Q: What does PBE give for Co2MnSn [Fm-3m]?
A: The calculated energy gap is 0.00 eV.

Q: What does HSE06 give for rhombohedral ErRbO<sub>2</sub> [R-3m, rhombohedral] (remark: 4f levels left out)?
A: The calculated energy gap is 5.12 eV.

Q: What does HSE06 give for monoclinic Y<sub>4</sub>La<sub>2</sub>O<sub>9</sub> [C2/m, monoclinic]?
A: The calculated energy gap is 4.96 eV.

Q: What does r2SCAN give for hexagonal Sr<sub>3</sub>BO<sub>3</sub>P [P6<sub>3</sub>/mmc, hexagonal]?
A: The calculated energy gap is 2.57 eV.

Task: estimate the r2SCAN+U result for orthorhombic CrSb<sub>3</sub>O<sub>6</sub> [Ima2, orthorhombic].
Answer: calculated energy gap 2.04 eV

Q: What does HSE06 give for rhombohedral SrCO<sub>3</sub> [R3m, rhombohedral]?
A: The calculated energy gap is 6.26 eV.

Q: What does HSE06 give for monoclinic WYO<sub>4</sub>Cl [C2/m, monoclinic]?
A: The calculated energy gap is 4.53 eV.

Task: estimate the evGW0 result for trigonal Zn<sub>2</sub>CaAs<sub>2</sub> [P-3m1, trigonal].
Answer: calculated energy gap 1.42 eV

Task: estimate the r2SCAN+D3 result for triclinic Mg(OH)<sub>2</sub>·H<sub>2</sub>O [P1, triclinic].
Answer: calculated energy gap 5.07 eV

Q: What does r2SCAN give for LiAcSb2 [P4/nmm]?
A: The calculated energy gap is 0.00 eV.

Q: What does HSE06 give for BaMnO2 [Ima2]?
A: The calculated energy gap is 2.74 eV.

Task: estimate the PBEsol result for tetragonal Mn<sub>2</sub>NiF<sub>6</sub> [P-42<sub>1</sub>m, tetragonal].
Answer: calculated energy gap 0.41 eV

Task: estimate the HSE06 result for triclinic GeAs<sub>4</sub>Te<sub>7</sub> [P-1, triclinic].
Answer: calculated energy gap 0.00 eV

Task: estimate the HSE06 result for Bi2MgSe4 [R-3m].
Answer: calculated energy gap 1.20 eV

Task: estimate the r2SCAN result for tetragonal Zn<sub>5</sub>Rh<sub>8</sub>Te<sub>5</sub> [I4/m, tetragonal].
Answer: calculated energy gap 0.00 eV

Task: estimate the r2SCANh result for Lu3SbO7 [Cmcm].
Answer: calculated energy gap 4.52 eV

Q: What does r2SCAN+U give for rhombohedral VBr<sub>3</sub> [R-3c, rhombohedral]?
A: The calculated energy gap is 0.32 eV.

Q: What does HSE06 give for orthorhombic LiNH<sub>3</sub>I [Cmc2<sub>1</sub>, orthorhombic]?
A: The calculated energy gap is 5.16 eV.

Task: estimate the r2SCAN+rVV10 result for orthorhombic Pt<sub>3</sub>Tl<sub>2</sub>S<sub>4</sub> [Fmmm, orthorhombic].
Answer: calculated energy gap 0.62 eV

Task: estimate the HSE06 with spin-orbit coupling result for CaCd2As2 [P-3m1].
Answer: calculated energy gap 0.96 eV

Task: estimate the PBE result for tetragonal Ni<sub>3</sub>Ge [I4/mmm, tetragonal].
Answer: calculated energy gap 0.00 eV

Task: estimate the HSE06 result for tetragonal TiTl<sub>2</sub>Br<sub>6</sub> [I4/m, tetragonal].
Answer: calculated energy gap 2.40 eV

Q: What does PBE give for tetragonal Cs<sub>2</sub>O [I422, tetragonal]?
A: The calculated energy gap is 0.71 eV.
Experimentally, Cs2O (R-3m) has a band gap of 2.0 eV (n-type).

Q: What does HSEsol give for hexagonal K<sub>2</sub>GeF<sub>6</sub> [P6<sub>3</sub>mc, hexagonal]?
A: The calculated energy gap is 8.86 eV.

Q: What does HSE06 give for tetragonal MgSr<sub>2</sub>O<sub>2</sub>Cl<sub>2</sub> [I4/mmm, tetragonal]?
A: The calculated energy gap is 5.27 eV.

Task: estimate the HSE06 result for tetragonal SnIn<sub>2</sub>ZnSb<sub>4</sub> [I-42m, tetragonal].
Answer: calculated energy gap 0.41 eV

Q: What does r2SCAN give for triclinic Na<sub>2</sub>K<sub>2</sub>SiO<sub>4</sub> [P-1, triclinic]?
A: The calculated energy gap is 3.74 eV.

Task: estimate the DD-RSH-CAM with spin-orbit coupling result for hexagonal HfS<sub>2</sub> [P6<sub>3</sub>mc, hexagonal].
Answer: calculated energy gap 2.18 eV
As measured, HfS2 (P-3m1) has a band gap of 1.96 eV.

Task: estimate the PBE result for orthorhombic SnTb₂S₅ [Pbam, no. 55] (remark: 4f levels left out).
Answer: calculated energy gap 0.14 eV

Task: estimate the r2SCAN+D4 result for cubic HgTe [Pm-3m, cubic].
Answer: calculated energy gap 0.00 eV
In the lab, HgTe (zincblende, F-43m) shows a band gap of 0.0 eV (298 K, zero-gap, direct).

Q: What does DD-r2SCANH with spin-orbit coupling give for cubic Sn<sub>2</sub>K<sub>2</sub>O<sub>3</sub>?
A: The calculated energy gap is 2.28 eV.

Q: What does r2SCANh give for rhombohedral HfZnO<sub>3</sub> [R3c, rhombohedral]?
A: The calculated energy gap is 5.19 eV.